DFT results

We ran r2SCAN + Kubo-Greenwood on PBEsol geometries on randomly distributed Ar_Al substitutional defects in nickel monoaluminide (NiAl) (space group Pm-3m, cubic) (2.8 per 100 lattice sites, or 6% of the Al sites, atoms at rest, averaged over directions) (remark: many defects may have changed form on relaxing) and found that its residual resistivity ρ0 is 31.6 uOhm cm and its residual resistivity per unit defect concentration is 11 μΩ cm per % of sites. When atomic site-swapping disorder in Zr3Al (space group Pm-3m, cubic) (long-range order parameter 0.00, where 1 is ordered and 0 random, atoms at rest, averaged over directions) is calculated with r2SCAN + Kubo-Greenwood on PBEsol geometries (remark: not checked against measurements; a cell changed shape, which a film might not allow), the residual resistivity ρ0 is 123 uOhm cm.